Calculated properties

* amorphous SiO2 with 4.1 OH/nm², reaction [C4H9O3P]H* + Hf(MeCp)2Me(OMe) → [C4H9O3P]Hf(MeCp)2(OMe)* + CH4 (Hf(MeCp)2Me(OMe) = methoxo(methyl)bis(methylcyclopentadienyl)hafnium) at a full inhibitor layer of butylphosphonic acid (bound by BuPO3H2 + OH* → PC4H10O3* + H2O; 3.4 per nm²), less one molecule per cell,, supercell area 1.45 nm², p_gas = 10 Pa: transition-state theory on r2SCAN+rVV10 (remark: not checked against measurements; one patch of a glass that a learned potential made; the slab has a lower form; with estimated vibrations) Arrhenius activation energy for product desorption into the gas phase at 250 °C 0.18 eV, log10(A_des / s⁻¹) for the gaseous product at 250 °C 14.6, log10 k_des (k_des in s⁻¹) for the gaseous product at 250 °C 12.9
* Mo5Si3 (I4/mcm), Si on Mo's site paired with one Mo vacancy: r2SCAN + transition-state theory with r2SCAN vibrations (remark: this method missed its lab check on diffusion in compounds; a lower path may exist) log₁₀(D_d / cm² s⁻¹) of the defect itself at 300 °C, perpendicular to the c axis -37.2
* monoclinic (P21/c) HfO2 with Gd on 6.25% of the cation sites, Si on 3.12% of the cation sites and compensating vacancies on 1.56% of the O sites, stress-free, one quasi-random Hf29Gd2SiO63 cell: DFT-HSE06 (remark: not checked against measurements) one third of the trace of the optical dielectric tensor 4.17
* Si2N2O in the amorphous state, reaction Si-O + HCl → Si-Cl + H-O of one molecule with one Si-O bond, lowest of all such bonds tested: r2SCAN+rVV10 (remark: this method missed its lab check on reaction energies; a learned potential made the glass; the attacked bond doesn't fully break) E(product) − E(empty glass) − E(free molecule) -0.33 eV